In7AlAs5Sb3 (Pm, No. 6), neutral point defect In_As (site 3 of 5), 32-atom cell by r²SCAN (remark: doubtful) -> M_tot per cell 0.233 μ_B, highest spin moment of any atom 0.032 μ_B
AcHgO6I (P312), neutral I interstitial, 27-atom cell by BLYP -> M_tot per cell 1 μ_B, highest spin moment of any atom 0.377 μ_B
MgVO3 (Cmcm, No. 63), point defect Mo_Mg, 25% Mo by rMS-RPBEl -> M_tot per cell 6 μ_B, highest spin moment of any atom 2.109 μ_B
Al6C3N2 (R-3m, No. 166), point defect As_Al (next to 3 C), 1 in 18 by PBEsol (remark: doubtful: the moment doesn't fit the electron count, so bands are partly filled on this k-mesh) -> M_tot per cell 0.688 μ_B, highest spin moment of any atom 0.019 μ_B
thortveitite-type In2Si2O7, point defect Nb_In, 1 in 6 by AK13 -> M_tot per cell 2 μ_B, highest spin moment of any atom 1.676 μ_B
MgCrPd6 (Pmmm, No. 47), vanadium-for-Cr substitution, 1 in 4 by BEEF-vdW (remark: doubtful) -> M_tot per cell 1.953 μ_B
Mg2GaAl3O8 (R3m, No. 160), neutral point defect Mg_Al, 56-atom cell by PBEsol -> M_tot per cell 1 μ_B, highest spin moment of any atom 0.145 μ_B
Hf2SSe3 (P3m1), neutral S vacancy, 24-atom cell by rev-vdW-DF2 (remark: doubtful: the moment doesn't fit the electron count, so bands are partly filled on this k-mesh) -> M_tot per cell 1.624 μ_B, highest spin moment of any atom 0.228 μ_B
NiWO4 (P2/c), Ti substituting for W, 1 in 4 by r²SCAN (remark: not the ground state) -> M_tot per cell 6 μ_B, highest spin moment of any atom 1.522 μ_B
ordered Rb0.5Li0.5Br (Immm, No. 71), neutral point defect V_Li, 40-atom cell by r²SCAN -> M_tot per cell 1 μ_B, highest spin moment of any atom 0.360 μ_B
Al4CO4 (Cmc2_1, No. 36), point defect Cr_Al (site 2 of 3), 1 in 24 by WC -> M_tot per cell 3 μ_B, highest spin moment of any atom 2.682 μ_B
wurtzite-stannite Cu2ZnSiSe4, point defect As_Si, 1 in 4 by vdW-DF2 (remark: doubtful) -> M_tot per cell 0.299 μ_B, highest spin moment of any atom 0.042 μ_B
RbLiCrO4 (P31c), neutral Li vacancy, 42-atom cell by PBEsol -> M_tot per cell 1 μ_B, highest spin moment of any atom 0.062 μ_B
Fr4OCl2 (I4/mmm, No. 139), point defect F_O, 1 in 5 by r²SCAN (remark: doubtful: the moment doesn't fit the electron count, so bands are partly filled on this k-mesh) -> M_tot per cell 0.748 μ_B, highest spin moment of any atom 0.007 μ_B
HInO2 (P2_13, No. 198), neutral point defect V_In, 64-atom cell by r²SCAN -> M_tot per cell 3 μ_B, highest spin moment of any atom 0.732 μ_B
CoPt5 (Amm2), neutral Pt vacancy (site 1 of 5), 36-atom cell by HISS -> M_tot per cell 26.2 μ_B, highest spin moment of any atom 2.574 μ_B